First-principles data

[HSE06+D3] AuBO2 in C2/c: mean distance from Au to its 2 nearest neighbours = 2.071 Å
[DFT (PBEsol)] monoclinic Au1 Ca1 Cu1 Se4 Si1 in C2: mean distance from Au to its 2 nearest neighbours = 2.472 Å, mean distance from Cu to its 2 nearest neighbours = 2.353 Å